Simulation summary

crystal  symmetry  system  functional  remark  workfunction [eV]
tetragonal Sr₂IrN₂  I4/mmm  (001) facet, thickness t = 6.2 Å  HSEsol  -  1.34
Al2GeSe  I-42d  (110) surface, 6.1 Å film  r²SCAN  -  5.04
V3Cr2  I4/mmm  (001) surface, 14.5 Å film  HSE06  -  3.89
Ta₄Mo  -  (100)-cut slab, ~11 Å thick ({210} of the parent cubic lattice), outermost Ta replaced by Zr  HSE06  -  3.55
cubic LiTaRuSi  F4̄3m  (110) facet, thickness t = 10.6 Å  vdW-DF-cx  -  3.41
HfAu5  C2/m  (100) surface, 4.4 Å film  r²SCAN  -  4.77
tetragonal PtAu₄Ag₄  I4/mmm  (001) facet, thickness t = 6.2 Å  PBEsol  -  4.99
EuRu₂As₂  -  (101)-cut slab, roughly 8 angstroms thick  PBEsol  -  4.63
tetragonal HfNi₂Cu  I4/mmm  (100) facet, thickness t = 7.5 Å  HISS+SOC  -  4.04
orthorhombic Ti₃W  Cmcm  (001) facet, thickness t = 8.8 Å  PBEsol  -  4.43
monoclinic Co₃PtPd₂  C2/m  (100) facet, thickness t = 16.4 Å  r²SCAN+rVV10  -  4.68
tetragonal IrCo₂Al  P4/mmm  (110) facet, thickness t = 9.2 Å  PBEsol  -  5.02
tetragonal Hf₂ZrNi  P4/mmm  (110) facet, thickness t = 8.9 Å  WC  -  3.30
orthorhombic ordered Ta₀.₇₅Nb₀.₂₅P  Imm2  (100) facet, thickness t = 6.6 Å  PBEsol  -  4.22
hexagonal CaCu₂Al  P6₃/mmc  (101̄0) facet, thickness t = 10.9 Å  LDA  -  3.08
W₂SnTe₄Se₂  -  freestanding sheet  HSEsol  doubtful: this k-mesh is coarse for a metal  5.09
tetragonal HfV₂Ga₄  I4/mmm  (101) facet, thickness t = 8.0 Å  r²SCAN+D3(BJ)-ATM+SOC  -  4.66
V2FePt3  Cmmm  (010) surface, 11.3 Å film  PBEsol  not the ground state; doubtful  4.91
orthorhombic Ca₃Pt₂Au  Cmmm  (100) facet, thickness t = 7.4 Å  r²SCAN  -  3.02
Zr2Rh2In  P4/mbm  (100) surface, 11.2 Å film  r²SCAN+D3(BJ)-ATM+SOC  -  3.61
monoclinic Mg₁₃Mn  C2/m  (110) facet, thickness t = 14.2 Å  PBEsol  not the ground state  3.71
SrLa4Ag5  -  (110) film, about 8 Å thick, with Au for the outermost Ag  HSE06  -  2.85
cubic ScMnRh₂  Fm3̄m  (110) facet, thickness t = 8.7 Å  HSE06  -  3.92
rhombohedral Hf₂PSe  R3m  (112̄0) facet, thickness t = 5.4 Å  HSE06  -  3.64
trigonal CrFe₃Sb₄  P3̄m1  (101̄0) facet, thickness t = 10.2 Å  PBEsol  -  4.63
Zr4AgZn  P4/mmm  (110) surface, 9.2 Å film  HSE06  -  4.11
cubic SrPtGe  P2₁3  (001) facet, thickness t = 9.9 Å  PBEsol  -  3.42
tetragonal MnCo₄Al₅  P4/mmm  (110) facet, thickness t = 8.0 Å  optPBE-vdW  -  4.94
tetragonal SrAuZn₃  I4mm  (100) facet, thickness t = 6.4 Å  PBEsol  -  3.36
cubic Zr₆In₂N  Fm3̄m  (111) facet, thickness t = 20.6 Å  LDA  -  4.41
orthorhombic HfTi₂O  Cmmm  (100) facet, thickness t = 9.2 Å  r²SCAN+D3(BJ)  -  4.04
tetragonal ordered CoGa₀.₂Al₀.₈  P4/mmm  (110) facet, thickness t = 6.0 Å  r²SCAN  -  4.88